First-principles data

formula  system  theory  remark  core-level Hf 4f7/2 binding energy (from the vacuum level of the adsorbate-free surface, calibrated to one measured line) [eV]
fluorinated monoclinic HfO$_{2}$(001) with 7.6 × 10¹⁴ bridging F atoms/cm²  surface Hf atom (bonded to 4 O and 2 F, and to N of the adsorbate; 0.9 Å below the adsorbate-free surface's top heavy atom) beside intact adsorbed SiMe2(NMe2)2, adsorption density 0.95 nm⁻²  PBEsol ΔSCF on r2SCAN+rVV10 geometries  its lab check passed, but had no case like this; one of several forms of this termination; the surface is metastable, as it has a lower form; its calibration, in a metal, may not carry over; less sure for a transition metal in a compound  22.24